Within HSE06, the point defect Va_Cs in cesium hydroxide (CsOH) in Pnma (remark: further charges may be stable) is found to have a transition level above valence band (0/-1) of 0.88 eV and a transition level below conduction band (0/-1) of 4.54 eV.